DFT results

Compound	Symmetry	System	Method	Activation energy of silver self-diffusion in the pristine crystal from universal-potential molecular dynamics [eV]
Cs2Ag2SnS4	P2/c	element: Ag, temperature: 600, vacancies: 0	PET-MAD, by classical dynamics	0.93